1. ZrPd2Au intermetallic (I4/mmm): r²SCAN mean Bader basin volume (Zr) 12.7 Å³, mean Bader basin volume (Pd) 17.3 Å³, mean Bader basin volume (Au) 19.6 Å³
2. Mg14MnCrO16 (Pmmm): r2SCAN+U mean Bader basin volume (Mg) 4.5 Å³, mean Bader basin volume (Mn) 9.0 Å³, mean Bader basin volume (Cr) 9.2 Å³, mean Bader basin volume (O) 14.0 Å³